{"compound": "intermetallic NiIn3", "space_group": "P42/mnm", "method": "r²SCAN+SOC", "DOS within ~0.4 eV of EF [states/eV per atom]": 0.460}
{"compound": "(010) wolframite-type MoMgO4 surface", "space_group": "P2/c", "system": "17.1 Å film", "method": "GGA-PBEsol", "ionization potential (IP) [eV]": 6.8}
{"compound": "CoNi3Cu3", "space_group": "R3m", "system": "Ag substituting for Cu (next to 9 Cu and 3 Ni), 8.33% Ag", "method": "GGA-PBEsol", "DOS within ~0.4 eV of EF [states/eV per atom]": 1.005, "electron spin polarization in an energy window around EF [%]": -51.26, "net spin magnetisation per cell [μB]": 12.65, "largest local spin magnetic moment μ_spin [μB]": 1.641}
{"compound": "lanthanum yttrium indium telluride La2YIn3Te6", "space_group": "C2/m", "method": "HSE", "mean atomic volume [A^3/atom]": 36}
{"compound": "(010) YbH2O2Cl surface", "space_group": "P21/m", "system": "7.0 Å film", "method": "GGA-PBEsol", "remark": "doubtful: the average over energy may be far from the value at the Fermi level itself, and can even change the other way", "DOS within ~0.2 eV of EF [states/eV per atom]": 2.959}
{"compound": "Ti4NbCN4", "space_group": "R-3m", "method": "OFR2", "DOS within ~0.4 eV of EF [states/eV per atom]": 0.396}
{"compound": "tungsten niobium sulfide WNbS4", "space_group": "P-6m2", "system": "Re atom occupying a Nb lattice site, 1 in 4", "method": "LDA", "DOS within ~0.4 eV of EF [states/eV per atom]": 0.189}
{"compound": "silver indium fluoride Ag5InF8", "space_group": "C2/m", "system": "neutral F vacancy (site 1 of 3), 28-atom cell, from the pure elements", "method": "HSE", "remark": "doubtful: it includes the strain energy of another functional's geometry", "defect formation energy [eV]": 3.9}
{"compound": "tantalum tungsten germanide TaWGe", "space_group": "P31m", "method": "r²SCAN", "length of lattice vector a [Å]": 7.051, "unit cell dimension c [Å]": 3.328}
{"compound": "InSnS2Br", "space_group": "P21/m", "system": "2D sheet, 1 layer", "method": "r²SCAN+rVV10", "E_form [eV per atom]": -0.7}
{"compound": "titanium aluminum antimonide Ti5AlSb2", "space_group": "I4/mcm", "system": "(101) surface, 9.2 Å film", "method": "vdW-DF-cx", "DOS within ~0.2 eV of EF [states/eV per atom]": 1.220}
{"compound": "Cr3Si-type PtNb3", "system": "Mn atom occupying a Pt lattice site, 1 in 8", "method": "r²SCAN", "DOS within ~0.4 eV of EF [states/eV per atom]": 0.947}
{"compound": "intermetallic Ag2CuAl2", "space_group": "R-3m", "system": "neutral Al vacancy, 35-atom cell, from the pure elements", "method": "r²SCAN", "defect formation energy [eV]": 1.0}
{"compound": "(10-10) intermetallic FePt3 surface", "space_group": "P63/mmc", "system": "9.5 Å film", "method": "HSE", "remark": "doubtful: it includes the strain energy of another functional's geometry", "surface energy per unit area [J/m^2]": 1.9}
{"compound": "ilmenite-type VCuO3", "space_group": "R-3", "system": "Ta atom occupying a Cu lattice site, 1 in 8", "method": "LDA+U", "net spin magnetisation per cell [μB]": 4, "largest local spin magnetic moment μ_spin [μB]": 0.983}
{"compound": "Al8P7As", "space_group": "Pm", "system": "neutral H interstitial, 32-atom cell", "method": "r²SCAN", "largest displacement magnitude among host-lattice atoms [Å]": 0.083}
{"compound": "intermetallic TaZn3", "space_group": "P63/mmc", "method": "HISS", "DOS within ~0.4 eV of EF [states/eV per atom]": 0.248}
{"compound": "Au2SbTe", "space_group": "R-3m", "method": "MACE-MPA-0 (machine-learned potential)", "elastic stiffness constant C44 [GPa]": 34.55, "ν_VRH": 0.384, "polycrystalline longitudinal elastic wave velocity vl [km/s]": 2.995, "shear sound speed (polycrystalline) [km/s]": 1.298, "Debye temperature from elastic constants [K]": 150.7}
{"compound": "lanthanum platinum telluride La7Pt2Te2", "space_group": "Imm2", "method": "r²SCAN", "length of lattice vector a [Å]": 4.151, "b-axis lattice constant [Å]": 16.77, "unit cell dimension c [Å]": 10.15}
{"compound": "SnAl2GaRhSc3Ge", "space_group": "Pm", "method": "r²SCAN", "shear sound speed (polycrystalline) [km/s]": 3.514, "Debye temperature from elastic constants [K]": 439.5}
{"compound": "(100) intermetallic CoCu8 surface", "space_group": "I4/mmm", "system": "11.3 Å film", "method": "HSE", "DOS within ~0.2 eV of EF [states/eV per atom]": 0.221, "electron spin polarization in an energy window around EF [%]": -4.86, "largest local spin magnetic moment μ_spin [μB]": 1.974}
{"compound": "ZnAgPSO3", "space_group": "P1", "method": "GGA-PBEsol", "bulk elastic modulus [GPa]": 57}
{"compound": "GaAlS3", "space_group": "Pnma", "system": "(010) surface, 3.6 Å film", "method": "r²SCAN", "ionization potential (IP) [eV]": 6.8}
{"compound": "Fe5Si3", "space_group": "P63/mcm", "system": "In substituting for Fe (15-fold site), 1 in 20", "method": "r²SCAN", "DOS within ~0.4 eV of EF [states/eV per atom]": 0.611, "electron spin polarization in an energy window around EF [%]": -54.81, "largest local spin magnetic moment μ_spin [μB]": 2.340}